The (001) face of CoSeS [P213] (11.1 Å film) was studied in GGA-PBEsol, where its electronic density of states near the Fermi level (within about 0.2 eV) equals 0.586 states/eV per atom. Within GGA-PBEsol, the (100) surface of CoNi [Pnma] (8.5 Å film) is found to have an electronic density of states near the Fermi level (within about 0.2 eV) of 1.217 states/eV per atom, a spin polarization P close to the Fermi level of -72.95 % and a highest spin moment of any atom of 1.889 Bohr magnetons. The (10-10) face of HfTiGe [P-62m] (12.1 Å film) was studied in r²SCAN, where its electronic density of states near the Fermi level (within about 0.2 eV) equals 0.858 states/eV per atom. Within r²SCAN, the (11-20) surface of Sc2BiSe [R3m] (3.9 Å film) is found to have an electronic density of states near the Fermi level (within about 0.2 eV) of 0.782 states/eV per atom. Within r2SCAN+rVV10, the (10-10) face of MgRh2 [P63/mmc] (13.2 Å film) is found to have an electronic density of states near the Fermi level (within about 0.2 eV) of 0.769 states/eV per atom. ZrNiBi [F-43m] was studied in DFT-LDA, where its electronic density of states near the Fermi level (within about 0.2 eV) equals 0.669 states/eV per atom and its Fermi velocity averaged over the Fermi surface equals 4.352 10⁵ m/s. LaYAg2 [Fm-3m] was studied in SOGGA, where its electronic density of states near the Fermi level (within about 0.2 eV) equals 0.881 states/eV per atom and its Fermi velocity averaged over the Fermi surface equals 3.336 10⁵ m/s. The (001) face of TiCo4Ge6 [I-42m] (12.7 Å film) was studied in r2SCAN+rVV10, where its electronic density of states near the Fermi level (within about 0.2 eV) equals 0.569 states/eV per atom. Within r²SCAN, the (110) face of Ti3MoRu2 [P4/mmm] (8.7 Å film) is found to have an electronic density of states near the Fermi level (within about 0.2 eV) of 0.855 states/eV per atom. The (11-20) face of Ti4AuAsN2 [P-6m2] (7.7 Å film) was studied in r2SCAN+D3(BJ)-ATM, where its electronic density of states near the Fermi level (within about 0.2 eV) equals 0.507 states/eV per atom. Within optB88-vdW, the (110) surface of HfAlC2 [P4/mmm] (11.3 Å film) is found to have an electronic density of states near the Fermi level (within about 0.2 eV) of 0.594 states/eV per atom. The (010) face of Zr2Ta3Ge4 [P21/c] (10.4 Å film) was studied in r2SCAN+SOC, where its electronic density of states near the Fermi level (within about 0.2 eV) equals 0.453 states/eV per atom.